Calculated properties

Calculations on LiSr4Mo3O12 (space group Im-3m) with r2SCAN+U yield a nearest neighbours (Mo–O) of 1.87 Å, a nearest neighbours (Li–O) of 2.11 Å and a nearest neighbours (Sr–O) of 2.82 Å.

Calculations on Ta5Mo4Pt (space group P4/mmm) with r²SCAN yield a nearest neighbours (Ta–Mo) of 2.73 Å and a nearest neighbours (Ta–Pt) of 2.82 Å.

Calculations on C7H8AuBrN2 (space group P-1) with r2SCAN+rVV10 yield a nearest neighbours (H–C) of 1.07 Å, a nearest neighbours (C–C) of 1.20 Å, a nearest neighbours (N–C) of 1.35 Å, a nearest neighbours (Au–C) of 1.98 Å and a nearest neighbours (Au–Br) of 2.43 Å.

With r²SCAN, we obtain for Fe2Ni9Ag (space group P4/mmm) a nearest neighbours (Fe–Ni) of 2.44 Å, a nearest neighbours (Ni–Ni) of 2.47 Å and a nearest neighbours (Ni–Ag) of 2.52 Å.

With r2SCAN+rVV10, we obtain for KAsP2S6 (space group P2_1) a nearest neighbours (P–S) of 1.96 Å, a nearest neighbours (As–S) of 2.32 Å and a nearest neighbours (K–S) of 3.17 Å.

Calculations on CdAl2B28 (space group P1) with r²SCAN yield a nearest neighbours (B–B) of 1.72 Å, a nearest neighbours (Al–B) of 2.04 Å and a nearest neighbours (Cd–B) of 2.40 Å.

With r2SCAN+rVV10, we obtain for BaGa2Se4 (space group I422) a nearest neighbours (Ga–Se) of 2.42 Å and a nearest neighbours (Ba–Se) of 3.37 Å.

With r²SCAN, we obtain for TlSmW2O8 (space group C2/c) a nearest neighbours (W–O) of 1.78 Å, a nearest neighbours (Sm–O) of 2.35 Å and a nearest neighbours (Tl–O) of 2.83 Å.

Calculations on Ba5Ga2Sb (space group I4/mcm) with r²SCAN yield a nearest neighbours (Ga–Ga) of 2.57 Å, a nearest neighbours (Ba–Ga) of 3.49 Å and a nearest neighbours (Ba–Sb) of 3.72 Å.

Calculations on C14H12BClN2O2 (space group C2/m) with r2SCAN+rVV10 yield a nearest neighbours (H–O) of 0.99 Å, a nearest neighbours (C–H) of 1.08 Å, a nearest neighbours (C–N) of 1.32 Å, a nearest neighbours (B–O) of 1.36 Å, a nearest neighbours (C–C) of 1.37 Å and a nearest neighbours (C–Cl) of 1.74 Å.

Calculations on Pt4AgBi (space group F-43m) with r²SCAN yield a nearest neighbours (Pt–Pt) of 2.67 Å, a nearest neighbours (Pt–Ag) of 3.14 Å and a nearest neighbours (Pt–Bi) of 3.14 Å.

With r2SCAN+rVV10, we obtain for BaSr2BiN (space group P4/mmm) a nearest neighbours (Sr–N) of 2.62 Å, a nearest neighbours (Ba–N) of 2.73 Å and a nearest neighbours (Ba–Bi) of 3.71 Å.

Calculations on antifluorite Mg2Sn (space group Fm-3m) with r²SCAN yield a nearest neighbours (Mg–Sn) of 2.93 Å.

Calculations on Y6Fe2Sb (space group Immm) with r²SCAN yield a nearest neighbours (Fe–Fe) of 2.19 Å, a nearest neighbours (Y–Fe) of 2.85 Å and a nearest neighbours (Y–Sb) of 3.12 Å.

Calculations on LiSc2RuO6 (space group P21/c) with r²SCAN yield a nearest neighbours (Ru–O) of 1.93 Å, a nearest neighbours (Li–O) of 1.96 Å and a nearest neighbours (Sc–O) of 2.07 Å.

Calculations on YbFe(PO4)2 (space group C2/m) with r2SCAN+U yield a nearest neighbours (P–O) of 1.51 Å, a nearest neighbours (Fe–O) of 1.92 Å and a nearest neighbours (Yb–O) of 2.20 Å.